| compound | space group | theory | remark | energy of formation [eV/atom] |
|---|---|---|---|---|
| La4Ni3Sb8 | P-4m2, no. 115 | rev-vdW-DF2 | doubtful: it includes the strain energy of another functional's geometry | -0.8 |
| Rb2CdSbH | P21/m | vdW-DF2 | doubtful: it includes the strain energy of another functional's geometry | -0.4 |
| Ti2Pt3Zn2 | R-3m | r²SCAN+SOC | - | -0.8 |
| La3Ag2Ga4 | C2/m, no. 12 | r2SCAN | - | -0.6 |
| Pt3Ni5 | Cmmm, no. 65 | r2SCAN | doubtful: it includes the strain energy of another functional's geometry | -0.1 |
| BaAs2Te2Se6 | P-1, no. 2 | r²SCAN+SOC | doubtful: it includes the strain energy of another functional's geometry | -0.4 |
| Co2AgCu | I4/mmm, no. 139 | HSE06 | doubtful: it includes the strain energy of another functional's geometry | 0.1 |
| Zr3CoGe2 | Pnma | PBEsol | - | -0.8 |
| C54 TiGe2 | Fddd | PBEsol | - | -0.5 |
| Fe6Co3PtNi2 | P4/mmm, no. 123 | mBEEF | doubtful: it includes the strain energy of another functional's geometry | -0.2 |
| Pb3S2Se | P21/m, no. 11 | PBEsol | - | -0.5 |
| MoWPt2Pd2 | Pmm2, no. 25 | PBEsol | - | -0.3 |